Calculated properties

wurtzite GaN with Mg on 25% of the cation sites and Hf on 25% of the cation sites, stress-free, one quasi-random Ga24Mg12Hf12N48 cell, single domain
functional: r²SCAN+rVV10
remark: not checked against measurements
piezoelectric tensor component e33: 2.53 C m⁻²
piezoelectric tensor component e31: -0.51 C m⁻²
piezoelectric tensor component e15: -0.26 C m⁻²
e31,eff of a substrate-clamped thin film: -2.18 C m⁻²

wurtzite AlN co-doped with Ca (8.33% of cation sites) and Ti (8.33% of cation sites), (0001)-oriented film at -2% biaxial strain, single Al₄₀Ca₄Ti₄N₄₈ special quasirandom structure, monodomain
functional: r²SCAN
remark: not checked against measurements
piezoelectric tensor component e33: 1.20 C m⁻²
piezoelectric tensor component e31: -0.62 C m⁻²
piezoelectric tensor component e15: -0.45 C m⁻²
e31,eff of a substrate-clamped thin film: -1.03 C m⁻²

wurtzite AlN co-doped with Zn (16.7% of cation sites) and Si (16.7% of cation sites), (0001)-oriented film at +2% biaxial strain, single Al₃₂Zn₈Si₈N₄₈ special quasirandom structure, monodomain
functional: GGA-PBEsol
remark: not checked against measurements
piezoelectric tensor component e33: 1.64 C m⁻²
piezoelectric tensor component e31: -0.42 C m⁻²
piezoelectric tensor component e15: -0.21 C m⁻²
e31,eff of a substrate-clamped thin film: -0.95 C m⁻²

wurtzite AlN with substitutional Mg (4.17% of cations) and substitutional O (4.17% of anions), σ = 0, monodomain, single SQS configuration, Al₄₆Mg₂N₄₆O₂
functional: GGA-PBEsol
remark: not checked against measurements
piezoelectric tensor component e33: 1.63 C m⁻²
piezoelectric tensor component e31: -0.65 C m⁻²
piezoelectric tensor component e15: -0.35 C m⁻²
e31,eff of a substrate-clamped thin film: -1.17 C m⁻²